Calculated properties

the Rh-Pd-Al compound Rh$_5$PdAl$_4$ (#123) was studied in r2SCAN meta-GGA, where its NN Rh–Al separation equals 2.49 Å and its NN Rh–Pd separation equals 2.79 Å.
lithium strontium gadolinium sulfide (LiSrGdS$_3$) (#12) was studied in r2SCAN meta-GGA, where its NN Li–S separation equals 2.50 Å, its NN Gd–S separation equals 2.73 Å and its NN Sr–S separation equals 2.97 Å.
Within r2SCAN meta-GGA, FrSc(SeO4)2 (P-3) is found to have a NN Se–O separation of 1.62 Å, a NN Sc–O separation of 2.09 Å and a NN Fr–O separation of 3.25 Å.
Within r2SCAN meta-GGA, the Li-Nb-Os-Al compound LiNbOsAl (#216) is found to have a NN Li–Al separation of 2.66 Å, a NN Li–Nb separation of 2.66 Å and a NN Nb–Os separation of 2.66 Å.